First-principles data

Task: estimate the ωB97X-D3(BJ) result for vapor-phase GeH2 insertion into a bond of BBr3 producing BBr2GeH2Br.
Answer: Hirshfeld charge on the B in the product 0.03 e and Hirshfeld charge on the Ge in the product 0.23 e